Calculations on a free-standing 0.81 nm diameter [111] nanowire of OsAl in Pm-3m (20 atoms per repeat, as Al10Os10, 300 K, current along the wire) with PBEsol on rescaled r2SCAN geometries (remark: not checked against measurements; partly reconstructed from the ideal cut; functionals differ widely on its moments) yield a ballistic conductance of 4.27 G₀, a ballistic conductance per cross-sectional area of 0.639 ×10¹⁵ S/m², a ratio to the bulk's ballistic conductance per area of 0.459, a ratio to the bulk's conductivity (at the same constant relaxation time) of 0.199 and a share of the ballistic conductance in the majority spin channel of 48 %. With r2SCAN, we obtain for a free-standing 0.87 nm diameter [2-1-10] nanowire of Pd2Si in P-62m (27 atoms per repeat, as Pd18Si9, 300 K, current along the wire) (remark: not checked against measurements; partly reconstructed from the ideal cut; very sensitive to the Fermi level) a ballistic conductance of 3.15 G₀, a ballistic conductance per cross-sectional area of 0.413 ×10¹⁵ S/m², a ratio to the bulk's ballistic conductance per area of 1.16 and a ratio to the bulk's conductivity (at the same constant relaxation time) of 0.975. With RPBE on rescaled r2SCAN geometries, we obtain for a free-standing 0.59 nm diameter [100] nanowire of Nb3Al in Pm-3n (8 atoms per repeat, as Al2Nb6, 300 K, current along the wire) (remark: not checked against measurements; functionals differ widely on its moments) a ballistic conductance (Fermi level shifted by -0.2 eV) of 3.07 G₀, a ballistic conductance (Fermi level shifted by -0.1 eV) of 3.49 G₀, a ballistic conductance (Fermi level shifted by +0.1 eV) of 4.45 G₀ and a ballistic conductance (Fermi level shifted by +0.2 eV) of 3.56 G₀. Calculations on an isolated [100] nanowire with a diameter of 0.62 nm, made of Al3Hf intermetallic in I4/mmm, no. 139 (D022 structure, 7 atoms per repeat, as Al5Hf2, 300 K, current along the wire) with PBEsol on rescaled r2SCAN geometries (remark: not checked against measurements; very sensitive to the Fermi level; run without spin, though it may be magnetic) yield a ballistic conductance of 2.80 G₀, a ballistic conductance per cross-sectional area of 0.717 ×10¹⁵ S/m², a ratio to the bulk's ballistic conductance per area of 1.38 and a ratio to the bulk's conductivity (at the same constant relaxation time) of 0.750. With RPBE on rescaled r2SCAN geometries, we obtain for an isolated [001] nanowire with a diameter of 0.64 nm, made of Cu3Al intermetallic in Pmmn, no. 59 (with the a axis shorter than b, 12 atoms per repeat, as Al3Cu9, 300 K, current along the wire) (remark: not checked against measurements; partly reconstructed from the ideal cut) a ballistic conductance of 3.99 G₀, a ballistic conductance per cross-sectional area of 0.915 ×10¹⁵ S/m², a ratio to the bulk's ballistic conductance per area of 0.978 and a ratio to the bulk's conductivity (at the same constant relaxation time) of 0.688. Calculations on a free-standing 1.2 nm diameter [100] nanowire of TaP in I41md (24 atoms per repeat, as Ta12P12, 300 K, current along the wire) with PBEsol on rescaled r2SCAN geometries (remark: not checked against measurements; functionals differ widely on its moments; another spin state competes) yield a ballistic conductance (Fermi level shifted by -0.2 eV) of 4.03 G₀. With RPBE on rescaled r2SCAN geometries, we obtain for an isolated [110] nanowire with a diameter of 1.46 nm, made of PtAl2 intermetallic in Fm-3m, no. 225 (41 atoms per repeat, as Al27Pt14, 300 K, current along the wire) (remark: not checked against measurements) a ballistic conductance of 9.28 G₀, a ballistic conductance per cross-sectional area of 0.417 ×10¹⁵ S/m², a ratio to the bulk's ballistic conductance per area of 0.481 and a ratio to the bulk's conductivity (at the same constant relaxation time) of 0.307. Calculations on an isolated [111] nanowire with a diameter of 1.3 nm, made of rhodium silicide (RhSi) in P213, no. 198 (84 atoms per repeat, as Rh42Si42, 300 K, current along the wire) with RPBE on rescaled r2SCAN geometries (remark: not checked against measurements; partly reconstructed from the ideal cut) yield a ballistic conductance of 2.14 G₀, a ballistic conductance per cross-sectional area of 0.122 ×10¹⁵ S/m², a ratio to the bulk's ballistic conductance per area of 1.16 and a ratio to the bulk's conductivity (at the same constant relaxation time) of 0.390. Calculations on an isolated [0001] nanowire with a diameter of 1.01 nm, made of niobium silicide (NbSi2) in P6222, no. 180 (36 atoms per repeat, as Nb12Si24, 300 K, current along the wire) with PBEsol + non-self-consistent spin-orbit coupling on rescaled r2SCAN geometries (remark: not checked against measurements; partly reconstructed from the ideal cut; functionals differ widely on its moments; its moments gain little, and may vanish with more k-points) yield a ballistic conductance of 3.44 G₀, a ballistic conductance per cross-sectional area of 0.336 ×10¹⁵ S/m², a ratio to the bulk's ballistic conductance per area of 0.959 and a ratio to the bulk's conductivity (at the same constant relaxation time) of 0.308. With PBEsol on rescaled r2SCAN geometries, we obtain for an isolated [100] nanowire with a diameter of 2.44 nm, made of IrAl intermetallic in Pm-3m, no. 221 (104 atoms per repeat, as Al52Ir52, 300 K, current along the wire) (remark: not checked against measurements) a ballistic conductance (Fermi level shifted by -0.2 eV) of 35.6 G₀, a ballistic conductance (Fermi level shifted by -0.1 eV) of 33.3 G₀, a ballistic conductance (Fermi level shifted by +0.1 eV) of 29.4 G₀ and a ballistic conductance (Fermi level shifted by +0.2 eV) of 28.4 G₀. With PBEsol + non-self-consistent spin-orbit coupling on rescaled r2SCAN geometries, we obtain for an isolated [110] nanowire with a diameter of 1.18 nm, made of osmium silicide (OsSi) in Pm-3m, no. 221 (36 atoms per repeat, as Os18Si18, 300 K, current along the wire) (remark: not checked against measurements; functionals differ widely on its moments; its moments gain little, and may vanish with more k-points) a ballistic conductance of 7.50 G₀, a ballistic conductance per cross-sectional area of 0.529 ×10¹⁵ S/m², a ratio to the bulk's ballistic conductance per area of 1.55 and a ratio to the bulk's conductivity (at the same constant relaxation time) of 0.452. Calculations on a free-standing 1.07 nm diameter [0001] nanowire of Ti in P63/mmc (24 atoms per repeat, 300 K, current along the wire) with RPBE on rescaled r2SCAN geometries (remark: not checked against measurements; functionals differ widely on its moments) yield a ballistic conductance of 6.82 G₀, a ballistic conductance per cross-sectional area of 0.578 ×10¹⁵ S/m², a ratio to the bulk's ballistic conductance per area of 0.838 and a ratio to the bulk's conductivity (at the same constant relaxation time) of 0.707.